Computed values

ZrNpScO6 [P42nm, #102] was studied in r²SCAN, where its me* equals 4.80 mₑ.

MgCO3 [P321] was studied in r²SCAN, where its me* equals 1.20 mₑ.